Task: estimate the rev-vdW-DF2//r²SCAN+rVV10 result for HCOOH adsorbed on hydroxylated monoclinic HfO2(-111) with 2.3 × 10¹⁴ terminal and 2.3 × 10¹⁴ bridging OH per cm² (molecularly adsorbed at 0.76 per nm²) (remark: not checked against measurements; at best metastable, as a reacted form is lower in r2SCAN+rVV10).
Answer: adsorption energy (negative if bound) -1.26 eV

Task: estimate the rev-vdW-DF2 result for ZrCl4 on clean Cu(111) (molecularly adsorbed at 1.14 per nm²) (remark: the same calculation in r2SCAN+rVV10 missed its lab check).
Answer: adsorption energy (negative if bound) -0.91 eV

Task: estimate the HSE06-D3//r²SCAN+rVV10 result for Cr(CO)6 adsorbed on Si(100)-(2×1), with one Cl on each dimer atom (coverage 0.85 per nm², intact) (remark: not checked against measurements).
Answer: adsorption energy (negative if bound) -0.36 eV

Task: estimate the ωB97M-V//r²SCAN+rVV10 result for HCOOH on amorphous Si3N4 bearing NH2 and NH at 4.3 and 4.3 per nm², respectively (molecularly adsorbed at 0.86 per nm²) (remark: not checked against measurements; one small patch, and a learned potential made the glass; the surface is metastable, as it has a lower form).
Answer: adsorption energy (negative if bound) -0.91 eV

Q: What does RPBE//rev-vdW-DF2 give for adsorbed HI on Mo(110) with preadsorbed Cl at 8.9 atoms/nm² (surface cell area 1.12 nm²) (remark: the same calculation in rev-vdW-DF2 missed its lab check on clean surfaces)?
A: The adsorption energy (negative if bound) is 0.14 eV.

Q: What does ωB97M-V//r²SCAN+rVV10 give for RuCp2 adsorbed on α-cristobalite SiO2(101) with 4.9 single silanols per nm² (molecularly adsorbed at 0.61 per nm²) (remark: the same calculation in r2SCAN+rVV10 missed its lab check)?
A: The adsorption energy (negative if bound) is -0.85 eV.

Q: What does r²SCAN+rVV10 give for MoOCl4 adsorbed on Ru(0001), with a full layer of H in fcc hollows (coverage 0.99 per nm², intact) (remark: not checked against measurements)?
A: The adsorption energy (negative if bound) is -1.02 eV.

Q: What does RPBE-D3//r²SCAN+rVV10 give for SiH(NMe2)3 adsorbed on a free monolayer of MoS2, with one top S in 16 missing (molecularly adsorbed at 0.72 per nm²) (remark: not checked against measurements; the gap nearly closes, so it's sensitive to the cell and method)?
A: The adsorption energy (negative if bound) is -0.75 eV.

Q: What does rev-vdW-DF2//r²SCAN+rVV10 give for Br2(ads) on Si0.5Ge0.5(100)-(2×1)-H, with two H per dimer, one on each atom (molecularly adsorbed at 0.82 per nm²) (remark: not checked against measurements; one random arrangement of the alloy; at best metastable, as a reacted form is lower in r2SCAN+rVV10)?
A: The adsorption energy (negative if bound) is -0.44 eV.

Task: estimate the optB88-vdW//rev-vdW-DF2 result for Si(CH3)3(N(C(CH3)(NCH3))(CH3)) on Ir(111) (remark: the same calculation in rev-vdW-DF2 missed its lab check).
Answer: adsorption energy (negative if bound) -1.95 eV and formation energy (against CH4(g), NH3(g), SiH4(g) and H2(g)) 2.87 eV

Task: estimate the r²SCAN+rVV10 result for CHF3 adsorbed on hydroxylated anatase TiO2(001), with 4.7 terminal OH per nm² (coverage 0.78 per nm², intact) (remark: not checked against measurements; the real surface's reconstruction is left out).
Answer: adsorption energy (negative if bound) -0.36 eV

Task: estimate the RPBE-D3//r²SCAN+rVV10 result for atomic H adsorbed on amorphous Al2O3 with 7.2 F per nm² (adsorbate surface density 0.90 × 10¹⁸ m⁻²) (remark: not checked against measurements; one small patch, and a learned potential made the glass; the surface is metastable, as it has a lower form).
Answer: adsorption energy (negative if bound) -0.91 eV and adsorption energy (against half a free H2 molecule) 1.38 eV

Q: What does rev-vdW-DF2 give for cyclo-[CH(SiCl3)CHCHCHCH] on Si-terminated NbSi2(10-12) (remark: this method missed its lab check)?
A: The adsorption energy (negative if bound) is -1.38 eV and the formation energy (against HCl(g), SiH4(g), CH4(g) and H2(g)) is 2.05 eV.

Task: estimate the RPBE//rev-vdW-DF2 result for TaCl5 on Al-terminated Al3Ta(110) (remark: the same calculation in rev-vdW-DF2 missed its lab check).
Answer: adsorption energy (negative if bound) -0.93 eV and formation energy (against Ta(s), HCl(g) and H2(g)) -4.67 eV

Task: estimate the HSE06-D3//r²SCAN+rVV10 result for HNMe2 adsorbed on fluorinated bixbyite Y2O3(111), with 3.1 bridging F per nm² (molecularly adsorbed at 0.52 per nm²) (remark: not checked against measurements).
Answer: adsorption energy (negative if bound) -1.35 eV

Q: What does rev-vdW-DF2 give for CH3Cl on Si-terminated Mo5Si3(110) (remark: this method missed its lab check)?
A: The adsorption energy (negative if bound) is -0.45 eV and the formation energy (against CH4(g), HCl(g) and H2(g)) is 0.40 eV.

Task: estimate the optB88-vdW//rev-vdW-DF2 result for BHCl2 adsorbed on W(110) (remark: the same calculation in rev-vdW-DF2 missed its lab check).
Answer: adsorption energy (negative if bound) -2.34 eV and formation energy (against HCl(g), BH3(g) and H2(g)) -4.12 eV

Task: estimate the rev-vdW-DF2 result for CH4 adsorbed on the Si-terminated TiSi(210) surface (b < c < a) (remark: this method missed its lab check).
Answer: adsorption energy (negative if bound) -0.25 eV

Q: What does r²SCAN+rVV10 give for BuOH adsorbed on hydroxylated monoclinic ZrO2(-111), with 4.5 bridging OH per nm² (molecularly adsorbed at 0.75 per nm²) (remark: not checked against measurements; a bond of the surface opens)?
A: The adsorption energy (negative if bound) is -1.53 eV.

Task: estimate the RPBE result for H2O adsorbed on bare RuO2(110) (coverage 0.85 per nm², intact) (remark: the same calculation in r2SCAN+rVV10 missed its lab check; the slab's magnetism is unchecked).
Answer: adsorption energy (negative if bound) -0.71 eV

Task: estimate the RPBE-D3//r²SCAN+rVV10 result for HCl adsorbed on bare zinc-blende ZnS(110) (molecularly adsorbed at 0.82 per nm²) (remark: the same calculation in r2SCAN+rVV10 missed its lab check).
Answer: adsorption energy (negative if bound) -0.45 eV

Q: What does r²SCAN+rVV10 give for H2 adsorbed on TiN(111), with a full layer of O in the places of the next N, and H on one O in three (coverage 1.08 per nm², intact) (remark: not checked against measurements; an idealized termination)?
A: The adsorption energy (negative if bound) is -0.08 eV.

Task: estimate the HSE06-D3//r²SCAN+rVV10 result for ZnCl2 adsorbed on bare wurtzite ZnO(10-10) (coverage 0.75 per nm², intact) (remark: not checked against measurements).
Answer: adsorption energy (negative if bound) -2.95 eV

Q: What does HSE06-D3//r²SCAN+rVV10 give for HfCl4 adsorbed on amorphous InGaZnO4 with 6.9 OH per nm² (coverage 0.86 per nm², intact) (remark: not checked against measurements; one small patch, and a learned potential made the glass; the surface is metastable, as it has a lower form; a bond of the surface opens)?
A: The adsorption energy (negative if bound) is -3.17 eV.